DFT results

At the PBE level, ScGaO₃ (C2/m, No. 12) (-1% uniaxial strain parallel to [100]) shows an average electron effective mass of 0.45 mₑ.

At the GLLB-SC level, a sheet of SnPtS4 (+2% uniaxial strain along a shortest lattice vector) shows an average electron effective mass of 0.57 mₑ.

According to LDA, PbSnO₂ (P4mm, No. 99) has an elastic stiffness coefficient c33 of 35.92 GPa, an elastic stiffness coefficient c44 of 25.33 GPa and a Poisson's ratio (Voigt–Reuss–Hill average) of 0.280.

According to PBE+D3(BJ), HfMoS₃Te (P3m1, No. 156) has a near-Fermi-level density of states (DOS, window half-width ≈ 0.2 eV) of 0.576 states/eV per atom, a direction-averaged ωp of 2.566 eV, a bare in-plane plasma frequency ωp,ab of 3.138 eV, a bare c-axis plasma frequency ωp,c of 0.231 eV, a directionally averaged resistivity–mean free path product of 26.74 10⁻¹⁶ Ω m² and a ρ0λ within the basal plane of 17.97 10⁻¹⁶ Ω m².

According to WC, PdNi₃GeSi₃ (Pm, No. 6) (under biaxial strain of -1% in the (100) plane) has a near-Fermi-level density of states (DOS, window half-width ≈ 0.2 eV) of 0.267 states/eV per atom.

According to HSE06, a sheet of Pb2SSe (remark: doubtful) has an E_vac − E_VBM of 4.69 eV.

At the SevenNet-l3i5 (machine-learned potential) level, lithium bismuthate (LiBiO₃) (R3̄c, No. 167) shows a G_Hill of 54.08 GPa, an E_Hill of 136.6 GPa, an elastic stiffness coefficient c11 of 175.0 GPa, an elastic stiffness coefficient c12 of 64.85 GPa, an elastic stiffness coefficient c13 of 64.13 GPa and an elastic stiffness coefficient c33 of 133.8 GPa.

According to PBE, Fe₈Co₇Ni (P4/mmm, No. 123) (under biaxial strain of -1% in the (001) plane) has a net magnetization of 2.23 μ_B/atom.

At the PBEsol level, TiTaC₂ (R3̄m, No. 166) (remark: without LO-TO splitting) shows a top zone-centre optical mode of 728 cm⁻¹.

According to HSE06@PBE, TaNb₃N₄ (Pmm2, No. 25) (-3% uniaxial strain parallel to [010]) has a theoretical smallest valence-to-conduction band gap at the same k-point of 1.122 eV.

At the MACE-MPA-0+D3(BJ) (machine-learned potential) level, alpha-NaFeO2-type potassium bismuth sulfide shows an E_f of -0.95 eV/atom.

At the RPBE level, Bi₂P₂Se₃ (R3̄m, No. 166) shows a mean atomic volume of 27.4 Å^3/atom.

At the GW (G0W0 from PBE) level, Al3As2Sb (P3m1) (+0.75% uniaxial strain along [0001]) shows a theoretical smallest valence-to-conduction band gap at the same k-point of 1.267 eV.

According to PW91, GaH₂F (P4/mmm, No. 123) has a bulk elastic modulus of 63 GPa.

At the PBE+U level, CsMn₂F₆ (Fd3̄m, No. 227) shows a maximum spin magnetic moment on a single atom of 4.360 Bohr magnetons.

According to LDA, TlGaS2 (I4/mcm) has an elastic stiffness coefficient c33 of 126.6 GPa, an elastic stiffness coefficient c44 of 15.34 GPa, a Poisson's ratio (Voigt–Reuss–Hill average) of 0.304, a polycrystalline P-wave velocity of 3.277 km/s, a polycrystalline shear wave velocity of 1.738 km/s and a Debye characteristic temperature from elastic data of 206.6 K.

At the PBE level, Ca6PSbCl6 (P4/mmm) shows a bulk elastic modulus of 35 GPa.

At the PBEsol level, YSc4GaN6 (P4mm) (at 6 GPa) shows a unit-cell edge length a of 3.161 angstrom, a c-axis length of 13.51 angstrom, a density of 5.197 g/cc, an average nearest-neighbor distance of 2.146 angstrom, a smallest first-neighbour distance of gallium of 2.025 angstrom and a longest Ga–neighbour distance in the first coordination sphere of 2.237 angstrom.

According to r2SCAN, vacancy-ordered double perovskite cesium hexachlorotellurate (under biaxial strain of -2% in the (001) plane) has a density of 3.485 g/cc, an average nearest-neighbor distance of 2.802 angstrom, a smallest first-neighbour distance of cesium of 3.666 angstrom, a longest Cs–neighbour distance in the first coordination sphere of 3.734 angstrom and a strain along the (001) plane normal of 1.734 %. Experiment gives unstrained Cs2TeCl6 (K2PtCl6 type, Fm-3m) a density of 3.5 g/cm³ (298 K, pycnometry in CCl4).

According to PET-OMAD-S (machine-learned potential), Si₂CN₄ (Aea2, No. 41) (under biaxial strain of -1% in the (001) plane) has a strain energy Es of 2.966 meV atom⁻¹ and an avg. in-plane stress (+ = tension) of -3.410 GPa.

At the HSE06 level, Ga4TeSe2S (P3m1) shows a theoretical band gap of 1.39 eV.

At the PET-OMat-S (machine-learned potential) level, AsAl₂BN₄ (Pm, No. 6) (remark: without LO-TO splitting) shows a top zone-centre optical mode of 1004 cm⁻¹.

According to PBE+U, Fe₃B₂O₆ (Pnnm, No. 58) has a maximum spin magnetic moment on a single atom of 3.750 Bohr magnetons.

At the HSE06 level, a sheet of Zr3SSe5 (on the lattice of Pt3SSe5) shows a theoretical smallest valence-to-conduction band gap at the same k-point of 1.231 eV.